DFT results

According to HISS, interstitial O near the interface of SiO$_{2}$ on the polar faces of GaN (0.2 Å into the GaN from interface 1, the Ga face, (0001), of GaN against SiO2, bonded to 2 Ga + 1 N at charge +2, bonded to 3 Ga at charge -2) (remark: one site in one model; a metastable level in HSE06; the same calculation in HSE06 missed its lab check) has an ε(0/-1) − E$_{VBM}$, GaN of 3.04 eV and an ε(-1/-2) − E$_{VBM}$, GaN of 2.53 eV. At the HSE06 hybrid DFT level, an N-vacancy–2H complex near the interface of an Al$_{2}$SiO$_{5}$ overlayer on GaN(0001) (1.5 Å deep in GaN, interface 1, Ga-face (0001) GaN/Al$_{2}$SiO$_{5}$) (remark: one site in one model; the passivant doesn't stay bonded at the defect; the defect moves or rebonds away from this site; includes a wider rearrangement of the stack; an unsure charge correction; this method missed its lab check) shows an ε(+5/+3) − E$_{VBM}$, GaN of 1.52 eV. At the r2SCAN meta-GGA level, a Si DB (3 N back-bonds) with P on the Si site, Si$_{3}$N$_{4}$ on polar GaN, near-interface (5.1 Å deep in a-Si$_{3}$N$_{4}$ on N-face GaN (000-1), interface 2) (remark: one site in one model; one charge is only metastable; the same calculation in HSE06 missed its lab check) shows an ε(0/-1) − E$_{VBM}$, GaN of 2.48 eV.